DFT results

r²SCAN predicts that CaF2-type Ga2Pt (at the lattice parameters of PtAl2) has an average nearest-neighbour interatomic distance of 2.557 angstrom and a ⟨d⟩ from the Ga site to its 4 NNs of 2.557 angstrom.
LDA gives ordered Zr0.25Ti0.75O2 (No. 65) (sheared by +3% between the [100] and [010] axes) an average nearest-neighbour interatomic distance of 1.945 angstrom, a minimum first-shell coordination distance d_min of O of 1.918 angstrom and a maximum first-shell bond length around oxygen of 2.060 angstrom.
PBEsol predicts that Mg3B2O6 (No. 58) ((010)-plane biaxial strain: +1.5%, cell clamped out of plane) has an average nearest-neighbour interatomic distance of 1.580 angstrom, a minimum first-shell coordination distance d_min of Mg of 2.071 angstrom and a maximum first-shell bond length around magnesium of 2.199 angstrom.
PBE gives Zn2Mg2SeTe3 (No. 25) (sheared by +5.4% between the [001] and [010] axes) an average nearest-neighbour interatomic distance of 2.624 angstrom, a minimum first-shell coordination distance d_min of Se of 2.575 angstrom and a maximum first-shell bond length around selenium of 2.614 angstrom.